Computed values

## 2H-aluminum nitride, complex of sulfur substituting for nitrogen and oxygen substituting for nitrogen, charge +1, spin 1/2, about C1 symmetry, nucleus: N with 4 Al at 1.86 to 1.89 Å, 3.29 Å from the atom with the most spin
hybrid DFT (HSE06) results
remark: this charge is never the stable one
principal ¹⁴N hyperfine value (smallest in size): 26.7 MHz
principal ¹⁴N hyperfine value (middle in size): 26.9 MHz
principal ¹⁴N hyperfine value (largest in size): 34.8 MHz
core-polarization part of the isotropic ¹⁴N hyperfine coupling: -2.05 MHz